| formula | case | functional | remark | ⁶¹Ni quadrupole coupling constant [MHz] |
|---|---|---|---|---|
| rutile TiO2 | Ni-on-Ti substitution, charge +1, spin 1/2, about C1 symmetry, nucleus: Ni with 6 O at 1.85 to 1.89 Å, part of the defect, 1.85 Å from the atom with the most spin | PBEsol on HSE06 geometries | not checked against measurements; this charge is never the stable one; the ground state is unsure | -3.65 |